First-principles data

gas-phase dissociative ionization e⁻ + dmap → CH2NMe2⁺ + MeCHO + 2 e⁻, parent molecule: 1-dimethylamino-2-propoxyl radical by CCSD(T)//ωB97X-D3(BJ) (remark: not checked against measurements) → thermochemical threshold at 0 K 5.42 eV
monoclinic HfO2 [P2_1/c], ruthenium replacing hafnium, charge +2, spin 1, about C1 symmetry, nucleus: Ru with 7 O at 1.85 to 2.13 Å, part of the defect and with the most spin by r2SCAN on HSE06 geometries → net spin within the atom's Voronoi cell 1.302 electrons
non-crystalline In–Ga–Zn oxide with [In]:[Ga]:[Zn] = 3:1:1, Zn atom (with a share of the trapped electrons; neighbours O at 1.89, 1.98 and 2.27 Å; nearest metal Ga at 2.33 Å; 1.76 Å from the defect) at an O vacancy holding one H (charge -1; as H on metal; the missing O was bonded to 2 In and 1 Zn; nearest metals Ga at 1.1 Å, Zn at 1.8 Å, Zn at 2.0 Å, In at 3.3 Å and Zn at 3.4 Å) by HSE06 ΔSCF on r2SCAN geometries (remark: not checked against measurements; a learned potential made the glass; it may ionize in a larger cell; metals trap two of the electrons, and in HSE06 such forms are almost never as stable as charge +1; without the cell's charged background, about 0.2 eV higher per unit of positive charge) → core-electron binding energy shift ΔCEBE of Zn 2p from the Zn mean in the defect-free film -0.16 eV
Si2Ta [P6_222], Ta randomly substituted for Si, defect-to-lattice-site ratio 5.8:100, corresponding to 9% of the silicon positions by LDA on PBEsol geometries → density of states at the Fermi level 0.37 states/(eV atom)
non-crystalline In–Ga–Zn oxide with [In]:[Ga]:[Zn] = 5:1:6, O atom (neighbours Zn at 1.94 Å (which has 4 O), Zn at 2.01 Å (5 O), Zn at 2.04 Å (4 O), In at 2.05 Å (4 O)), undefected host, quenched structure no. 4, broadening width 1 eV, energies corrected to reproduce the experimental peak in ZnO by r2SCAN with half a core hole (remark: not checked against measurements; a learned potential made the glass) → O K-edge σ_abs at peak 1 of 2 1.21 Mb, O K-edge absorption cross section at the 2nd of 2 peaks 0.45 Mb
monoclinic ZrO2, space group P21/c, with Si substituted on 6.25% of the cation sublattice, lattice-matched to the polar phase's (111) plane under 0% biaxial strain, own minimum-energy orientation, cation disorder from a single Zr30Si2O64 SQS by r2SCAN+rVV10 (remark: not checked against measurements; the monoclinic phase is strongly distorted) → theoretical Eg (counting any defect levels) 4.61 eV
otherwise H-covered Si(001)-2×1, band of the Ge-Si stretch of SiH2 bonded to Cl and Ge (one mode per cell) at the reacting site after the step SiH2Cl2(g) → SiH2Cl* + Cl* (at neighbouring atoms of two dimers in one row (bare Ge and bare Ge)), 2.4 nm² cell by rev-vdW-DF2 (remark: not checked against measurements; the product may have lower forms) → IIR per cell (E ⊥ surface) 0.0 km/mol
Mo (110), bare, reaction [C4H9S]* + Mo(PhEt)2 → [C4H9S]Mo(PhEt)* + PhEt (Mo(PhEt)2 = bis(ethylbenzene)molybdenum) at a full inhibitor layer of butanethiol (bound by BuSH → C4H9S* + ½ H2; 5.9 per nm²), 1.54 nm² supercell by rev-vdW-DF2//r2SCAN+rVV10 (remark: not checked against measurements; from a constrained structure, not a true saddle; its electronic state is in doubt) → activation energy from the adsorbed state 8.44 eV
low-density a-InGaZnO4 (ρ = 4.75 g/cm³), In atom (bonded to 4 O; to 5 O without the defect; 2.45 Å from the defect) at an O vacancy (charge 0; the missing O was bonded to 2 In and 1 Ga; nearest metals Ga at 1.6 Å, In at 1.8 Å, In at 2.4 Å, Ga at 3.4 Å and In at 3.6 Å) by HSE06 on r2SCAN geometries (remark: such values missed their lab check, which had only other elements; a learned potential made the glass) → ¹¹⁵In NQCC (C_Q) -219 MHz
B1 MgO, platinum replacing magnesium, ground-state configuration in each charge state by hybrid DFT (HSE06) (remark: the supercell may bias an open shell's anisotropy; not checked against measurements) → (+2/+1) charge transition level above the VBM at -1.5% hydrostatic volume change 2.731 eV, (+2/+1) charge transition level above the VBM at +1.5% hydrostatic volume change 2.725 eV, defect level (+2/+1) above Ev with -2% biaxial strain in the (001) plane, in the energetically preferred orientation 2.519 eV, defect level (+2/+1) above Ev with +2% biaxial strain in the (001) plane, in the energetically preferred orientation 2.627 eV, (+2/+1) charge transition level above the VBM at -1% strain under uniaxial stress along [110], most favorable defect orientation 2.655 eV, (+2/+1) charge transition level above the VBM at +1% strain under uniaxial stress along [110], most favorable defect orientation 2.661 eV
bare GaAs(110) surface, surface Ga atom (bonded to 3 As, and to C of the adsorbate; 0.1 Å below the adsorbate-free surface's top heavy atom) beside reacted InMe3 (split into C2H6In (on As) and CH3 (on Ga)), surface coverage 0.74 nm⁻² by r2SCAN ΔSCF on r2SCAN+rVV10 geometries (remark: its lab check passed, but had no case like this; other products may be lower) → Ga 2p3/2 binding energy shift relative to the substrate peak -0.42 eV, Ga 2p3/2 core-level shift excluding final-state screening, relative to the same line of the substrate -0.71 eV, core-hole screening contribution to the Ga 2p3/2 BE shift relative to the substrate signal 0.29 eV
[NbCl6]⁻ dissolved in water, singlet state, octahedral geometry by ωB97M-V/SMD//B3LYP-D4 with no outer waters → intrinsic atomic orbital (IAO) charge of the Nb atom 1.23 e, ⟨q_IAO⟩ of the Cl ligands -0.37 e
aqueous cleavage of the Si-B bond of Si(OH)3-BH3⁻ (a cluster model of boron-doped silicon) by HF, explicit solvation by 3 extra waters, 1 molar etchant, direct channel, not via an adduct by ωB97M-V/SMD//B3LYP-D4 (remark: this method missed its lab check) → gas-phase electronic contribution to the activation free energy at 25 °C -48.3 kJ/mol, continuum solvation contribution to ΔG‡ at 25 °C 74.7 kJ/mol, ΔZPE‡ at 25 °C 2.6 kJ/mol, ΔH_therm contribution to ΔG‡(25 °C) -0.8 kJ/mol, entropic contribution (−TΔS‡) to the Gibbs free energy of activation at 25 °C 50.1 kJ/mol
the aqueous cleavage of the Ge-N bond of Ge(OH)3-NHGe(OH)3 (a cluster model of the oxidised surface of a nitride of Ge) by HF2⁻, 3 further explicit waters, etchant at 1 mol/L, associative path by LC-ωPBE-D3(BJ)/SMD//B3LYP-D4 (remark: this method missed its lab check) → overall free-energy barrier ΔG‡ (25 °C, largest climb from the reactants or any earlier minimum) 30.7 kJ/mol, log10 of the Eyring rate constant per bond (s⁻¹) at 25 °C and 1 M etchant 7.4
bare W(110), reaction [C2H3O2]* + MoF6 → F* + [C2H3O2]MoF5* at a full inhibitor layer of acetic acid (bound by AcOH → C2H3O2* + ½ H2; 7.4 per nm²), 1.48 nm² cell, gas at 10 Pa by transition-state theory on optB88-vdW//r2SCAN+rVV10 (remark: not checked against measurements; each molecule is taken to wait as the bound ion; the adsorbed precursor is ionized, so this holds only at about one per cell; with estimated vibrations) → log10 of the net rate per site in s⁻¹ at 250 °C, ignoring competing reactions -21.2, log10 of the net rate per site in s⁻¹ at 400 °C, ignoring competing reactions -14.1, log10 of the net rate per site in s⁻¹ at 550 °C, ignoring competing reactions -11.2
polar orthorhombic HfO2 (space group 29) with cation-site Sr at 3.12% and compensating O vacancies on 1.56% of the O sublattice, lattice-matched to the polar phase's (111) plane under -3% biaxial strain, own minimum-energy orientation, cation disorder from a single Hf31SrO63 SQS by r2SCAN+rVV10 → effective number of nearest neighbors of Sr 6.3, average length of bonds to Sr 2.412 angstrom, effective number of nearest neighbors of Hf 6.7, average length of bonds to Hf 2.106 angstrom, effective number of nearest neighbors of O 3.4, average length of bonds to O 2.108 angstrom
cyclo[CCHCH2CH2CHCHCHCH] ring adsorbed on Si-terminated IrSi(011) (b < a < c setting) by r2SCAN+rVV10//rev-vdW-DF2 (remark: the same calculation in rev-vdW-DF2 missed its lab check) → formation energy (reference species: CH4(g), H2(g)) 8.77 eV
the gas-phase dissociative electron attachment e⁻ + TiCl(OH)2 → Ti(OH)2 + Cl⁻ by CCSD(T)//ωB97X-D3(BJ) (remark: not checked against measurements) → thermochemical threshold at 0 K 1.41 eV
CrB-type SiZr, (111)-oriented single crystal, current in the (111) plane at 90° to [1-10], completely diffuse boundary scattering at the surfaces by r2SCAN + a Boltzmann size-effect model (remark: not checked against measurements; its bulk resistivity comes from a calculation that missed its lab check) → square-wire resistivity at 295 K and 5 nm linewidth 49.7 μΩ cm, square-wire resistivity at 295 K and 10 nm linewidth 31.3 μΩ cm, square-wire resistivity at 295 K and 20 nm linewidth 21.8 μΩ cm
amorphous form of Ga2O3, O atom (neighbours Ga at 1.83 Å (which has 4 O), Ga at 1.87 Å (5 O), Ga at 2.19 Å (5 O)), undefected host, quenched structure no. 3, broadening width 1 eV, energies corrected to reproduce the experimental peak in ZnO by r2SCAN with half a core hole (remark: such values missed their lab check; a learned potential made the glass) → oxygen K-edge absorption peak energy (5th of 5 peaks) 546.9 eV
wurtzite AlN with 4.17% In and 4.17% Y on the cation sublattice, stress-free, Al44In2Y2N48 SQS supercell, one configuration by DFT (r2SCAN) (remark: the same calculation in r2SCAN+rVV10 missed its lab check) → in-plane optical dielectric constant (perpendicular to c) 4.41, high-frequency dielectric constant parallel to the c axis 4.58
gaseous ZrI4, name: zirconium tetraiodide by ωB97M-V//ωB97X-D3(BJ) → Zr 4d character of the excess-electron orbital in the relaxed anion 71 %, I 5p character of the excess-electron orbital in the relaxed anion 21 %, fraction of the relaxed anion's excess-electron orbital outside the occupied free-atom shells 8 %, RMS orbital radius of the additional electron in the relaxed negative ion 1.9 angstrom
quartz-type GeO2, oxygen monovacancy complexed with hydrogen at an interstitial site, q = 0, S = 1/2, approximately C1 symmetry by PBEsol on HSE06 geometries (remark: this charge is never the stable one) → total spin population on the Ge atoms 0.57 electrons, total spin population on the H atoms 0.00 electrons, total spin population on the O atoms 0.42 electrons
β-N4Si3 [P6_3/m], manganese replacing silicon, charge 0, spin 3/2, about Cs symmetry, nucleus: Mn with 4 N at 1.80 to 1.85 Å, part of the defect and with the most spin by DD-PBE0 on HSE06 geometries (remark: not checked against measurements) → ⁵⁵Mn quadrupole coupling constant CQ -85.6 MHz
initially clean (10-10) facet of wurtzite-phase ZnO with HBr adsorbed to an areal density of 3.0 × 10¹⁴ cm⁻², 1.34 nm² surface cell by RPBE//r2SCAN+rVV10 → shift of the vacuum level from the unmodified surface, relative to the potential deep in the slab 0.43 eV
Cl atom elimination from MoFCl5 upon gas-phase electron capture to leave the MoFCl4⁻ anion by B2GP-PLYP-D3(BJ)//ωB97X-D3(BJ) (remark: not checked against measurements) → thermochemical threshold at 0 K -2.26 eV
theta-Al2O3, aluminum monovacancy, charge -1, spin 1, on the Al site with 4 O at a mean 1.77 Å, about C2h symmetry, nucleus: Al with 6 O at 1.89 to 1.96 Å, part of the defect, 3.61 Å from the atom with the most spin by PBEsol on HSE06 geometries (remark: the isotropic part lacks core polarization) → isotropic component of the aluminum-27 hyperfine interaction -2.92 MHz, axial part b of the aluminum-27 hyperfine interaction (A∥ = A_iso + 2b) 0.34 MHz
polar orthorhombic (Pca21) HfO2 with La on 12.5% of the cation sites and compensating vacancies on 3.12% of the O sites, (001) film at -2% biaxial strain, one quasi-random Hf28La4O62 cell, single domain, axis 1 the long one and 3 along the polarization as counted from fluorite by DFT (PBEsol) (remark: not checked against measurements; the polar phase is strongly distorted) → d33,eff of a clamped film along the film normal 1.12 pm/V
capacitor at V = 0 (film: wurtzite Al0.67Sc0.33N (0001), both electrodes: TiN (111) with N termination), t = 8 cation layers, ordered zigzag chains of minority cations, TiN (B1) strained to film, monodomain, abrupt interfaces, layers numbered along +P by r2SCAN+rVV10 (remark: not checked against measurements; the electrode is strained by up to 5.6%) → cation–anion polar displacement along the film normal in cation plane 1 0.44 angstrom, cation–anion polar displacement along the film normal in cation plane 2 0.52 angstrom, cation–anion polar displacement along the film normal in cation plane 3 0.51 angstrom, cation–anion polar displacement along the film normal in cation plane 4 0.51 angstrom, cation–anion polar displacement along the film normal in cation plane 5 0.51 angstrom, cation–anion polar displacement along the film normal in cation plane 6 0.49 angstrom
TaHCl⁻(g) → TaH(g) + Cl⁻(g) by ωB97M-V//ωB97X-D3(BJ) (remark: not checked against measurements; includes a large, rough spin-orbit shift; a ground state's spin is unsure) → E_diss at 0 K 2.61 eV
the reaction cyclo[C(CH2CH3)CH2CH2CH2CH]* → cyclo[C(CH2CH3)CH2CH2CHCH]* + H* on Al-terminated RuAl(100) by RPBE//rev-vdW-DF2 (remark: not checked against measurements) → ΔE_rxn (species adsorbed separately) 0.08 eV
single interstitial Ru atom in a-Zr2Al2O7, defect charge +2, EF at mid-gap, mean over cells (lowest-energy site in each) by DD-PBE0 on r2SCAN geometries (remark: not checked against measurements; a learned potential made the glass; the glass settled further in some cells) → incorporation energy relative to an isolated Ru atom -3.62 eV